Computed values

[hybrid DFT (HSE06)] zinc-blende AlP [F-43m], rhodium substituting for aluminum: nearest-neighbor Rh-P distance (charge state +2) = 2.28 Å, magnitude of the Rh displacement from its lattice site for defect charge +2 = 0.06 Å, nearest-neighbor Rh-P distance (charge state 0) = 2.29 Å, magnitude of the Rh displacement from its lattice site for defect charge 0 = 0.25 Å
[HSE06 on r2SCAN geometries] a-InGaO (In:Ga = 1:2), O atom (bonded to 1 In and 3 Ga; 3.88 Å from the defect) at an O vacancy (charge +2; the missing O was bonded to 2 In and 2 Ga; nearest metals In at 2.0 Å, Ga at 2.3 Å, Ga at 2.4 Å, In at 2.5 Å and In at 3.5 Å) (remark: such values missed their lab check; a learned potential made the glass): C_Q (e²qQ/h) of ¹⁷O = 2.95 MHz
[optB88-vdW on rev-vdW-DF2 geometries] clean TiN(100) surface, ordered monolayer of the thiol C6H5F9S (R-SH → RS* + ½ H2, R = 1H,1H,2H,2H-perfluorohexyl) (remark: this kind of calculation missed its lab check): coverage Γ of lowest E per molecule (tested at 2.8, 3.2 and 3.74) = 3.20 molecules/nm²
[B3LYP-D4/C-PCM with no outer waters] uncharged aqueous species [Zr(C6H5O3)(OH)3(H2O)], distorted octahedral, singlet, ligand bound by 1 carbonyl O and 1 phenolic O; ligand, in any protonation state: maltolate: r(O–H) for the most positive H = 0.971 Å, zero-point energy = 424.3 kJ mol⁻¹, CN(Zr) = 6
[r2SCAN+rVV10] hydroxylated monoclinic HfO2(-111), with 2.3 terminal OH and 2.3 bridging OH per nm², reaction O-H* + AsCl3 → O-AsCl2* + HCl (first ligand exchange), 1.31 nm² cell (remark: the reference surface relaxed to a lower form; the surface rearranged as it relaxed): d_As–O (newly formed bond, final state) = 1.72 Å
[DFT (r2SCAN)] Al3Nb [I4/mmm], Mg solute, rich limits set by the pure elements or spontaneous vacancies, ignoring other compounds (remark: this method missed its lab check): Q (V_Al mechanism, equilibrium, Nb-rich, from the most stable site) = 3.00 eV, activation energy for Al-vacancy-mediated diffusion at equilibrium under Al-rich conditions, referenced to the most stable site = 3.64 eV
[RPBE//r2SCAN+rVV10] monoclinic ZrO2(-111) hydroxylated to 4.5 bridging OH/nm², reaction O-Zr(NEt2)3* + H2O → O-Zr(NEt2)2(OH)* + HNEt2 (co-reactant's ligand exchange; following O-H* + Zr(NEt2)4 → O-Zr(NEt2)3* + HNEt2; the grafted Zr is bonded to two O of the surface), 1.33 nm² cell (remark: not checked against measurements; other bonds change too): overall reaction energy ΔE (isolated reactants → isolated products) = -2.12 eV, energy of reaction with all products still adsorbed, relative to the isolated reactants = -0.29 eV
[ωB97X-D3(BJ)] pre-reaction complex of the gas-phase protolysis Ta(CH3)Cl2F2 + HF → TaCl2F3 + CH4, singlet: hydrogen–carbon distance for the bond that the reaction forms = 3.51 Å, Mayer bond order for the hydrogen–carbon bond established in the course of the reaction = 0.00
[RPBE-D3//r2SCAN+rVV10] BF3 adsorbed on hydroxylated wurtzite ZnO(0001), with 5.6 bridging OH per nm², coverage 0.92 per nm², intact (remark: not checked against measurements; the slab has an unscreened polarization field; a bond of the surface opens): adsorption energy (negative if bound) = -2.00 eV
[RPBE//r2SCAN+rVV10] OH-terminated α-quartz SiO2(0001) (9.7 geminal silanols/nm²), etch step (*O)2Si(OH)2 + HCl(g) + H2O(g) → (*O)2SiCl(OH) + H2O(g) + H2O(g) (HCl replacing OH, with H2O as the proton's relay), 1.44 nm² cell (remark: r2SCAN+rVV10 missed its lab check on barriers; a higher saddle may lie on the way; the saddle covers only a later part of the step; the saddle covers only part of the step): Ea,rev (from the adsorbed products) = 0.74 eV
[DFT (r2SCAN)] amorphous In-Ga-Zn-O (In:Ga:Zn = 2:1:3), O atom (bonded to 2 In, 1 Ga and 1 Zn; to 1 In, 1 Ga and 1 Zn without the defect; 2.76 Å from the defect) at an O vacancy (charge +2; the missing O was bonded to 3 In and 1 Zn; nearest metals In at 2.3 Å, In at 2.3 Å, In at 2.4 Å, Zn at 2.8 Å and Zn at 3.3 Å) (remark: not checked against measurements; a learned potential made the glass; without the cell's charged background, about 0.2 eV higher per unit of positive charge; with the core hole its sign may differ): O 1s binding energy shift in the initial-state approximation, relative to the O mean in the pristine film = 0.31 eV, O 1s BE shift (initial state only, same atom, defective minus pristine) = 0.24 eV
[r2SCAN+rVV10 on rev-vdW-DF2 geometries] bare rutile SnO2(110), ordered monolayer of the carboxylic acid C13H23F3O2 (R-COOH → RCOO* + H*, R = 12,12,12-trifluorododecyl, H* on a surface anion), 3.11 molecules per nm², 2 per cell (remark: not checked against measurements; sensitive to the slab's thickness): reaction energy per molecule relative to the uncoated surface and gas-phase molecules (negative = favorable) = -3.60 eV
[r2SCAN+rVV10] bare Si0.5Ge0.5(100), with buckled dimers (p(2×2)), S atom (bonded to 2 H, and to Si of the surface) of intact adsorbed H2S, coverage 0.82 per nm² (remark: one random arrangement of the alloy; at best metastable, as a reacted form is lower): shortest S–H bond length = 1.36 Å, max. S-H bond distance = 1.38 Å, S–Si bond length to the surface = 2.37 Å, height relative to the topmost heavy atom of the surface before adsorption = 1.4 Å
[harmonic transition-state theory on r2SCAN+rVV10//rev-vdW-DF2] reaction AlH3(N(CH3)3)* → AlH2(N(CH3)3)* + H* on Al-terminated Al3Ta(110) precovered with 5.7 I per nm², 1.4 nm² cell (remark: the same calculation in rev-vdW-DF2 missed its lab check on clean surfaces' barriers; the layer rearranges into a higher form than its reference, and a lower one may exist; any barrier to entering the layer is left out; may be too fast, as any rise to the separated fragments isn't counted): base-10 logarithm of the reaction probability per incident gas molecule at 300 °C, if not blocked by the layer = 0.0
[optB88-vdW//rev-vdW-DF2] reaction SiH3N(CH3)2* → N(CH3)2* + SiH3* on Ni/Si-terminated NiSi(111) precovered with 2.6 PF3 per nm², 1.16 nm² cell (remark: the same calculation in rev-vdW-DF2 missed its lab check on clean surfaces' barriers; the layer rearranges into a higher form than its reference, and a lower one may exist; an adsorbed state may be short-lived; the saddle has no imaginary mode on a rigid slab): Ea from the adsorbed reactant = 0.19 eV
[harmonic transition-state theory on r2SCAN+rVV10//rev-vdW-DF2] SiClI3* → SiI3* + Cl* on the Si-terminated (10-11) surface of hexagonal MoSi2 (remark: the same calculation in rev-vdW-DF2 missed its lab check on barriers; the surface itself rearranges; an adsorbate has partly split): log10 of the site-normalized backward rate constant in s⁻¹ at unit coverages, 300 °C = -9.8